Computed values

amorphous SiO2 with a surface OH density of 4.1 nm⁻², band of the bend of OH bonded to Si (mixed with the rock of CH3 bonded to N; the highest in wavenumber of 3 such; one mode per cell) at the reacting site before the step O-H* + O-SiMe2(NMe2)* → (O)2SiMe2* + HNMe2 (earlier: SiMe2(NMe2)2 binds at O-H and loses NMe2 as HNMe2), cell area 1.5 nm²
functional: rev-vdW-DF2
remark: such values missed their lab check in r2SCAN+rVV10; one small patch, and a learned potential made the glass
harmonic wavenumber: 1119 cm-1

hydroxylated α-Al2O3(0001), with 15.3 bridging OH per nm², band of the bend of OH bonded to two Al (the 4th highest in wavenumber of 5 such; one mode per cell) at the reacting site after the step O-H* + MoCl5 → O-MoCl4* + HCl, 1.4 nm² cell
functional: r2SCAN+rVV10
remark: such values missed their lab check in r2SCAN+rVV10; the product may have lower forms
harmonic wavenumber: 820 cm-1
harmonic wavenumber with D in place of H: 609 cm-1